At the r²SCAN ΔSCF on r²SCAN+rVV10 geometries level, a Mo atom (in ClMoO2; bonded to 2 O and Cl, and to N of the surface) of the adsorbed product of the step N-H* + MoO2Cl2 → N-MoO2Cl* + HCl on θ-TaN(0001), with a full layer of NH in the places of the next N (adsorbed at a surface density of 1.12 × 10¹⁴ per cm²) (remark: not checked against measurements; an idealized termination; the program warned about the relaxation's electronic state; the slab is probably too thin, so it may be 0.4 eV off; the product may have lower forms; less sure for a transition metal in a compound) shows a work-function-corrected Mo 3d5/2 BE shift (adsorbate-free surface Φ added) relative to Mo coordinated by 2 O and 2 Cl in gas-phase MoO2Cl2 of -6.34 eV, a ΔEB(Mo 3d5/2), initial-state part (vs. Mo bound to 2 O and 2 Cl in gas-phase MoO2Cl2, adsorbate-free surface WF added) of -3.07 eV and a final-state (screening) part of the Mo 3d5/2 shift (relative to Mo bonded to 2 O and 2 Cl in gaseous MoO2Cl2, after adding the adsorbate-free surface's work function) of -3.27 eV.
According to PBEsol ΔSCF on r²SCAN+rVV10 geometries, a Mo atom (bonded to 6 C) of intact adsorbed Mo(CO)6 on amorphous HfO2 with 6.7 F per nm² (coverage 0.84 per nm²) (remark: not checked against measurements; one small patch, and a learned potential made the glass; the surface is metastable, as it has a lower form; less sure for a transition metal in a compound) has a core-level Mo 3d5/2 binding-energy shift relative to Mo bonded to 6 C in gaseous hexacarbonylmolybdenum of -0.11 eV.